{"formula": "Ag1 Ga1 Pt2", "sg": "I4/mmm, tetragonal", "case": "in the unit cell of MgPt2Ga", "xc": "r2SCAN", "(ρλ)_ab [10⁻¹⁶ Ω m²]": 13.12, "ρ × λ parallel to the c axis [10⁻¹⁶ Ω m²]": 7.975}
{"formula": "K", "sg": "Im-3m", "case": "+1% biaxial strain in the (001) plane", "xc": "r2SCAN", "(ρλ)_ab [10⁻¹⁶ Ω m²]": 22.99, "ρ × λ parallel to the c axis [10⁻¹⁶ Ω m²]": 23.07, "elastic strain energy [meV per atom]": 0.195, "⟨σ_∥⟩ (tension positive) [GPa]": 0.034}